DFT results

compound  symmetry  functional  shear modulus [GPa]  E [GPa]
BaAgPO4  P2_1/c  r²SCAN  24  63
La5Sn3Se  P6_3/mcm  r2SCAN+rVV10  34  85
Ga3Al5O12  C2/m  r²SCAN  103  266
PrRu4As12  Im-3  r²SCAN  81  203
Zr8GeSi7  Cm  r²SCAN  96  237
AlTaO4  P4_2/n  r²SCAN  44  116
RbSc(CO3)2  R-3  r²SCAN  24  61
Be4TeO7  P6_3mc  r²SCAN  124  309